formula  case  method  remark  ¹⁷O quadrupole coupling constant (C_Q) [MHz]
amorphous InGaZnO4 (cooled at 270 K/ps)  O atom (bonded to 1 In, 1 Ga and 1 Zn; 2.80 Å from the defect) at an O vacancy holding two H (charge +2; as one H on metal and a hydroxyl; the missing O was bonded to 2 Ga and 1 Zn; nearest metals Ga at 1.8 Å, Zn at 1.9 Å, Ga at 2.4 Å, In at 2.8 Å and Zn at 3.6 Å)  LAK on r2SCAN geometries  such values missed their lab check; a learned potential made the glass; includes a lasting rearrangement of the glass  4.52